transition-state theory on ωB97M-V//r²SCAN+rVV10 predicts that the reaction APTES → C9H22NO3Si* + H* (by N-H scission, opening one of the surface's Si-O bonds; APTES = (3-aminopropyl)triethoxysilane) on amorphous SiO<sub>2</sub> surface with an OH density of 4.1 nm⁻² (1.45 nm² cell, gas at 10 Pa) (remark: r2SCAN+rVV10 missed its lab check on sticking probabilities; a lower path may exist; one patch of a glass that a learned potential made; the product can fall back, so it assumes a further step that takes 1 s; the slab has a lower form; with estimated vibrations) has a log10 of the net rate per site in s⁻¹, ignoring competing reactions (150 °C) of -4.2, a log10 of the net rate per site in s⁻¹, ignoring competing reactions (250 °C) of -4.8, a log10 of the net rate per site in s⁻¹, ignoring competing reactions (350 °C) of -6.9 and a log10 of the net rate per site in s⁻¹, ignoring competing reactions (450 °C) of -8.4. transition-state theory on r²SCAN+rVV10 predicts that the reaction HfCl4 → HfCl3* + Cl* at a full inhibitor layer of butyltrihydroxysilane (bound by Si(nBu)(OH)3 → SiC4H11O3* + ½ H2; 5.4 per nm²), less one molecule per cell, on clean (110) surface of tungsten (1.48 nm² cell, gas at 10 Pa) (remark: not checked against measurements; from a constrained structure, not a true saddle; the final products' energy is unknown; the inhibitors move aside, over an unknown barrier; the reference layer relaxed to a lower form; the top may be a constrained point on the way into the layer; with estimated vibrations) has a log10 of the net rate per site in s⁻¹, ignoring competing reactions (150 °C) of -20.9, a log10 of the net rate per site in s⁻¹, ignoring competing reactions (250 °C) of -17.1 and a log10 of the net rate per site in s⁻¹, ignoring competing reactions (350 °C) of -14.5. transition-state theory on rev-vdW-DF2//r²SCAN+rVV10 predicts that the reaction Ru(dmbd)(CO)3 → Ru(dmbd)(CO)2* + CO* (Ru(dmbd)(CO)3 = tricarbonyl(2,3-dimethylbutadiene)ruthenium) at a full inhibitor layer of acetic acid (bound by AcOH → C2H3O2* + ½ H2; 7.6 per nm²) on clean (0001) surface of ruthenium (1.57 nm² cell, gas at 10 Pa) (remark: not checked against measurements; a surface atom is drawn up, over an unknown barrier; from a constrained structure, not a true saddle; other bonds change too; the final products' energy is unknown; the inhibitors move aside, over an unknown barrier; the top may be a constrained point on the way into the layer; with estimated vibrations) has a log10 of the net rate per site in s⁻¹, ignoring competing reactions (150 °C) of -63.5, a log10 of the net rate per site in s⁻¹, ignoring competing reactions (250 °C) of -51.9 and a log10 of the net rate per site in s⁻¹, ignoring competing reactions (350 °C) of -44.0. transition-state theory on r²SCAN+rVV10 predicts that the reaction MoCl5 → MoCl4* + Cl* at a full inhibitor layer of aniline (bound by aniline + OH* → C6H6N* + H2O; 4.2 per nm²), less one molecule per cell, on amorphous HfO<sub>2</sub> surface with an OH density of 6.7 nm⁻² (1.19 nm² cell, gas at 10 Pa) (remark: not checked against measurements; from a constrained structure, not a true saddle; in the adsorbed product the ligand only bridges to the surface; one patch of a glass that a learned potential made; the product can fall back, so it assumes a further step that takes 1 s; with estimated vibrations) has a log10 of the net rate per site in s⁻¹, ignoring competing reactions (250 °C) of -5.2, a log10 of the net rate per site in s⁻¹, ignoring competing reactions (400 °C) of -5.3 and a log10 of the net rate per site in s⁻¹, ignoring competing reactions (550 °C) of -6.9. transition-state theory on ωB97M-V//r²SCAN+rVV10 gives the reaction N-H* + HfI4 → N-HfI3* + HI on amorphous Si<sub>3</sub>N<sub>4</sub> with surface densities of 4.3 NH<sub>2</sub> and 4.3 NH per nm² (1.16 nm² cell, gas at 10 Pa) (remark: r2SCAN+rVV10 missed its lab check on sticking probabilities; includes a surface proton's move; its edge-sharing tetrahedra may be unusually reactive; one patch of a glass that a learned potential made; other bonds change too; the adsorbed by-product has given its proton to another atom; the slab has a lower form) a log10 of the net rate per site in s⁻¹, ignoring competing reactions (150 °C) of -0.1, a log10 of the net rate per site in s⁻¹, ignoring competing reactions (250 °C) of 2.1, a log10 of the net rate per site in s⁻¹, ignoring competing reactions (350 °C) of 3.5 and a log10 of the net rate per site in s⁻¹, ignoring competing reactions (450 °C) of 3.8. transition-state theory on rev-vdW-DF2//r²SCAN+rVV10 gives the reaction Ru(tmm)(CO)3 → Ru(tmm)(CO)2* + CO (Ru(tmm)(CO)3 = tricarbonyl(trimethylenemethane)ruthenium) at a full inhibitor layer of acetic acid (bound by AcOH + OH* → C2H3O2* + H2O; 4.5 per nm²) on m-ZrO<sub>2</sub>(-111) hydroxylated with 4.5 bridging OH nm⁻² (1.33 nm² cell, gas at 10 Pa) (remark: not checked against measurements; from a constrained structure, not a true saddle; the final products' energy is unknown; with estimated vibrations) a log10 of the net rate per site in s⁻¹, ignoring competing reactions (150 °C) of -37.9, a log10 of the net rate per site in s⁻¹, ignoring competing reactions (250 °C) of -30.8 and a log10 of the net rate per site in s⁻¹, ignoring competing reactions (350 °C) of -25.9. transition-state theory on HSE06-D3(BJ)//r²SCAN+rVV10 gives the reaction C4H12NSi* + H2O → C4H13NOSi + H* at a full inhibitor layer of bis(dimethylamino)dimethylsilane (bound by SiMe2(NMe2)2 + H* → SiC4H12N* + C2H7N; 1.4 per nm²) on Cu<sub>2</sub>O(100) surface bearing 5.6 bridging OH groups per nm², representing the native oxide of copper (1.43 nm² cell, gas at 10 Pa) (remark: r2SCAN+rVV10 missed its lab check on layers' densities and losses; with estimated vibrations) a log10 of the net rate per site in s⁻¹, ignoring competing reactions (150 °C) of -15.3, a log10 of the net rate per site in s⁻¹, ignoring competing reactions (250 °C) of -12.3, a log10 of the net rate per site in s⁻¹, ignoring competing reactions (350 °C) of -10.3 and a log10 of the net rate per site in s⁻¹, ignoring competing reactions (450 °C) of -8.8. transition-state theory on optB88-vdW//r²SCAN+rVV10 predicts that the reaction Ru(C6H6)(chd) → Ru(C6H6)* + chd (Ru(C6H6)(chd) = (benzene)(1,3-cyclohexadiene)ruthenium) on amorphous MoO<sub>3</sub> with 4.1 × 10¹⁴ OH/cm² (model of Mo native oxide) (1.46 nm² cell, gas at 10 Pa) (remark: r2SCAN+rVV10 missed its lab check on sticking probabilities; a lower path may exist; an upper limit; from a constrained structure, not a true saddle; one patch of a glass that a learned potential made; with estimated vibrations) has a log10 of the net rate per site in s⁻¹, ignoring competing reactions (150 °C) of -6.5, a log10 of the net rate per site in s⁻¹, ignoring competing reactions (250 °C) of -2.9, a log10 of the net rate per site in s⁻¹, ignoring competing reactions (350 °C) of -0.7 and a log10 of the net rate per site in s⁻¹, ignoring competing reactions (450 °C) of -0.6. transition-state theory on r²SCAN+rVV10 predicts that the reaction Mo-[C5H13O2Si]* + MoO2Cl2 → Mo-MoOCl2(O[C5H13O2Si])* at a full inhibitor layer of trimethoxy(propyl)silane (bound by Si(nPr)(OMe)3 → SiC5H13O2* + CH2O* + ½ H2; 2.0 per nm²) on clean (110) surface of molybdenum (1.54 nm² cell, gas at 10 Pa) (remark: not checked against measurements; from a constrained structure, not a true saddle; the adsorbed precursor is ionized, so this holds only at about one per cell; the product can fall back, so it assumes a further step that takes 1 s; the top may be a constrained point on the way into the layer; with estimated vibrations) has a log10 of the net rate per site in s⁻¹, ignoring competing reactions (250 °C) of 4.2, a log10 of the net rate per site in s⁻¹, ignoring competing reactions (400 °C) of 3.2 and a log10 of the net rate per site in s⁻¹, ignoring competing reactions (550 °C) of 0.1. transition-state theory on optB88-vdW//r²SCAN+rVV10 predicts that the reaction Ru(EtCp)2 → Ru(EtCp)* + EtCp* (Ru(EtCp)2 = bis(ethylcyclopentadienyl)ruthenium) on bare TiN(100) surface (1.16 nm² cell, gas at 10 Pa) (remark: r2SCAN+rVV10 missed its lab check on sticking probabilities; a structure isn't fully relaxed; its electronic state is in doubt; with estimated vibrations) has a log10 of the net rate per site in s⁻¹, ignoring competing reactions (150 °C) of -11.3, a log10 of the net rate per site in s⁻¹, ignoring competing reactions (250 °C) of -9.3, a log10 of the net rate per site in s⁻¹, ignoring competing reactions (350 °C) of -7.9 and a log10 of the net rate per site in s⁻¹, ignoring competing reactions (450 °C) of -6.9. transition-state theory on r²SCAN+rVV10 gives the reaction Mo(cht)(CO)3 → Mo(cht)(CO)2* + CO* (Mo(cht)(CO)3 = tricarbonyl(cycloheptatriene)molybdenum) on clean (111) surface of copper (0.88 nm² cell, gas at 10 Pa) (remark: this method missed its lab check on sticking probabilities; a higher saddle may lie on the way; the adsorbed molecule has a nearly broken bond; the product can fall back, so it assumes a further step that takes 1 s) a log10 of the net rate per site in s⁻¹, ignoring competing reactions (150 °C) of 4.2, a log10 of the net rate per site in s⁻¹, ignoring competing reactions (250 °C) of 4.0, a log10 of the net rate per site in s⁻¹, ignoring competing reactions (350 °C) of 1.8 and a log10 of the net rate per site in s⁻¹, ignoring competing reactions (450 °C) of -0.4. transition-state theory on r²SCAN+rVV10 gives the reaction O-H* + Mo(NtBu)2(NMe2)2 → O-Mo(NtBu)2(NMe2)* + HNMe2 (Mo(NtBu)2(NMe2)2 = bis(tert-butylimido)bis(dimethylamido)molybdenum) at a full inhibitor layer of butylphosphonic acid (bound by BuPO3H2 + OH* → PC4H10O3* + H2O; 5.4 per nm²) on amorphous Al<sub>2</sub>O<sub>3</sub> surface with an OH density of 7.2 nm⁻² (1.11 nm² cell, gas at 10 Pa) (remark: not checked against measurements; crowded by its periodic images; from a constrained structure, not a true saddle; one patch of a glass that a learned potential made; the final products' energy is unknown; the reference layer relaxed to a lower form; the slab has a lower form; with estimated vibrations) a log10 of the net rate per site in s⁻¹, ignoring competing reactions (150 °C) of -209.9, a log10 of the net rate per site in s⁻¹, ignoring competing reactions (250 °C) of -170.9 and a log10 of the net rate per site in s⁻¹, ignoring competing reactions (350 °C) of -144.4.